First-principles data

| Compound | Space group | System | Theory | Remark | Result |
|---|---|---|---|---|---|
| ordered Rb₀.₈K₀.₂H | R3̄m | - | BLYP | - | calculated lowest direct band-gap energy E_dir 3.123 eV |
| W₅TiN₆ | P6̄m2 | - | r²SCAN | - | heat of formation -0.5 eV atom⁻¹ |
| InAl₆Sb₃As₄ | C2/m | 4 GPa | HSE06 | - | average volume per atom 20 Å³/atom |
| Mg₃Cd₂HgTe₆ | P3m1 | - | HSE06 | - | calculated band gap 1.3 eV |
| HfNb₂O₇ | Pa3̄ | - | PET-MAD-S 1.6+D3(BJ) (machine-learned potential) | - | average volume per atom 19 Å³/atom |
| ordered Sr₂TeBr₁.₅Cl₀.₅ | Cm | - | rVV10 | - | heat of formation -2.2 eV atom⁻¹ |
| Fr₂AsOCl₅ | I4mm | - | PBEsol | - | heat of formation -1.3 eV atom⁻¹ |
| Ta2ZrSi3C6 | P3m1 | - | PBEsol | - | average volume per atom 12 Å³/atom |
| Nb₅Cr | Cmmm | - | r²SCAN | - | electronic density of states near the Fermi level (within about 0.2 eV) 1.212 states/eV per atom |
| BeMn₃Te₄ | Cm | - | LDA | - | highest spin moment of any atom 3.909 μB |
| ScAgSe₂ | C2/m | - | PET-OMat-S+D3(BJ) (machine-learned potential) | - | elastic-constant Debye temperature TD 209.9 K |
| RhIr | P3̄m1 | - | r²SCAN | - | calculated band gap 0.0 eV |
| EuPtAgGe₂ | I4̄m2 | - | PBEsol+SOC | not the ground state | total magnetic moment per atom 1.3 μB/atom |
| MgMnPt₂ | Pmmm | uniaxial ε_[110] = +2.25%, ε⊥ = 0 | PBEsol | - | electronic density of states near the Fermi level (within about 0.4 eV) 0.388 states/eV per atom; highest zone-center phonon frequency of the computed cell 304.4 cm^-1; highest spin moment of any atom 3.908 μB; strain energy Es 5.844 meV per atom; uniaxial stress σ (positive in tension) 5.352 GPa |
| CrAl2Ga2 | Fmmm | - | SevenNet-0 (machine-learned potential) | - | VRH shear modulus G 44.28 GPa; Young's modulus (Voigt–Reuss–Hill average) 116.9 GPa; highest zone-center phonon frequency of the computed cell 426.3 cm^-1; Poisson's ratio (Voigt–Reuss–Hill average) 0.320; polycrystalline longitudinal elastic wave velocity vl 6.064 km s⁻¹; transverse wave speed cT in a polycrystalline solid 3.117 km s⁻¹ |
| IrSiGe | Pmn2₁ | - | GAM | - | heat of formation -0.2 eV atom⁻¹ |
| V₃Se₂ | I4/mmm | - | LDA | - | bulk modulus B0 73 GPa |
| ScTiGe | P4/nmm | - | r²SCAN | - | average volume per atom 19 Å³/atom |
| Sr₂CaSe₃ | P3̄m1 | - | LDA | - | elastic-constant Debye temperature TD 293.3 K |
| Sc₂YAl₂N₅ | R3m | +3% (0001) biaxial strain | HSE06 | - | lowest zone-centre optic mode frequency (negative when imaginary) 105.0 cm^-1 |
| Zn₃Al | P6₃/mmc | - | r²SCAN | - | electronic density of states near the Fermi level (within about 0.2 eV) 0.280 states/eV per atom |
| RbMgCsF₄ | I4mm | - | SevenNet-l3i5 (machine-learned potential) | - | lowest zone-centre optic mode frequency (negative when imaginary) 66.74 cm^-1 |
| LaRuIrGa2 | I-4m2 | - | HSE06 | - | bulk modulus B0 121 GPa |
| Na₂AcYTe₄ | P2/m | - | PBEsol | doubtful | electron effective mass m* 0.44 m_e |
| Nb2W3Mo4 | P-3m1 | - | HSE06 | - | electronic density of states near the Fermi level (within about 0.2 eV) 0.310 states/eV per atom |
| Hf₂V₃Pt | R3̄m | uniaxial ε_[0001] = +1.5%, ε⊥ = 0 | PBEsol | without LO-TO splitting | highest phonon wavenumber at q = 0 (without LO–TO splitting) 320 cm^-1 |
| ScPtPd₂ | P4/mmm | - | LDA | - | electronic density of states near the Fermi level (within about 0.2 eV) 0.731 states/eV per atom; Fermi velocity averaged over the Fermi surface 3.601 10⁵ m/s |
| BaCaSnF₈ | Cm | - | r²SCAN+D3(BJ)-ATM | - | average ε∞ 2.171; long-wavelength index of refraction (isotropic average) 1.473 |
| chalcopyrite CdGeP₂ | - | [001] axis strained uniaxially by -1.5% | PET-OMat-S (machine-learned potential) | without LO-TO splitting | highest phonon wavenumber at q = 0 (without LO–TO splitting) 368 cm^-1 |
| Ba4SnGe3O12 | P1 | - | HSE06 | - | hole eff. mass (directional harmonic avg.) 3.394 m_e; ΔH_mix relative to BaGeO₃ (P212121) and BaSnO₃ (P212121) 16.16 meV per atom |
| ordered CaZnSe₀.₅S₁.₅ | C2 | - | PET-OMAD-S (machine-learned potential) | - | average volume per atom 22 Å³/atom |
| Ti2WPt | Fm-3m | on the lattice of Ti2WCu | HSE06 | - | electronic density of states near the Fermi level (within about 0.2 eV) 0.178 states/eV per atom |